First-principles data

[RPBE//rev-vdW-DF2] the reaction RuOF2* → RuOF* + F* on Ru(0001): activation barrier from the adsorbed reactant = 0.13 eV, energy of the transition state relative to the gas-phase reactant = -2.78 eV
[rev-vdW-DF2] the reaction MoO2Br2* → MoOBr2* + O* on Mo(110) (remark: this method missed its lab check; it probably has a faster way to split; further bonds break past the saddle): activation barrier from the adsorbed reactant = 0.36 eV, energy of the transition state relative to the gas-phase reactant = -5.08 eV